Computed values

Calculations on interstitial H in amorphous InGaZnO4 (cooling rate of 270 × 10¹² K/s) (168-atom sample no. 3, Fermi level at the conduction band minimum, against ½H2) with HSE06 (remark: a learned potential made the glass; not checked against measurements; includes a lasting rearrangement of the glass) yield a formation energy at the most stable site (charge -1, as a hydroxyl beside two trapped electrons) of 0.03 eV.